Computed values

compound  symmetry  case  method  calculated min. direct gap [eV]  measured
PbSn$_2$S$_3$  P$\bar{3}$m1  (11$\bar{2}$0) surface, 4.1 Å thick film  sX-LDA  1.855  -
Rh$_2$O$_3$(II)  -  (0 1 0) surface, 10.3 Å thick film  DFT-HSE06  1.001  bulk Rh2O3 (III, Pbca): band gap 1.2 eV